DFT results

compound & symmetry & system & theory & remark & electron affinity [eV] & measured \\
\hline
NaAgClBr (11-20) surface & #160 & 8.3 Å slab & DFT (PBE) & - & 3.30 & - \\
GeSb2Te4 & #160 & 2D sheet, 1-layer-thick film & r2SCAN+rVV10 & doubtful & 4.72 & - \\
Sn3TeSSe4 & - & 2D sheet & DFT (PBE) & doubtful & 5.15 & - \\
LiAsSe2 (010) surface & #9 & 5.4 Å slab & DFT (PBEsol) & - & 4.41 & - \\
ZrSSe & #160 & 2D sheet, 2-layer slab & PBE+D3(BJ) & doubtful & 5.92 & - \\
SiO2 & - & (0001) film, about 7 Å thick, with Se for the outermost O & LAK & - & 3.87 & - \\
hexagonal GeO2 (10-11) surface & - & 10.5 Å slab & DFT (PBE) & - & 6.62 & - \\
KSbS2 (001) surface & #15 & 11.9 Å slab & DFT (PBEsol) & - & 3.57 & - \\
AlIn3Se4 & - & 2D sheet & rev-vdW-DF2 & - & 3.91 & - \\
GaAlN2 (11-20) surface & #156 & 9.4 Å slab & DFT (PBE) & - & 3.41 & - \\
GeBiSbTe4 & #160 & 2D sheet, 1-layer-thick film & rev-vdW-DF2 & doubtful & 4.45 & - \\
BiSb3Se6 & - & Bi_Sb (q = 0) (site 1 of 3) in a sheet, 20-atom supercell & DFT-LDA & - & 4.96 & - \\
PtS2 & - & 2D sheet & DFT (PBEsol) & - & 4.53 & - \\
Rh2O3 & R-3c & (0001) surface, 9.2 Å film & HSE06@PBE & - & 4.32 & - \\
InGaSeTe & #160 & 2D sheet, 1-layer-thick film & PBE+D3(BJ) & doubtful & 4.41 & - \\
baddeleyite-type HfO2 (010) surface & - & 7.8 Å slab & HSE06@PBE & - & 1.57 & HfO2 (phase not stated): electron affinity = 2.5 eV \\